First-principles data

Ba2Mn3As2O2(1 1 2) surface [I4/mmm], a half-occupied layer of Mn termination above Ba by r2SCAN meta-GGA => outward relaxation of surface Mn atoms relative to the slab center -0.29 Å